ZnCd7Te8 (space group F-43m) by r2SCAN+rVV10 shifted to the HSE06 gap -> α at 589 nm (direct transitions only) 4.4 per μm, maximum theoretical PV efficiency for a 0.5-micrometer-thick absorber (direct absorption only) 28.6 %
V3Ag2SeS6 (space group Amm2) by r²SCAN -> calculated energy band gap 0.0 eV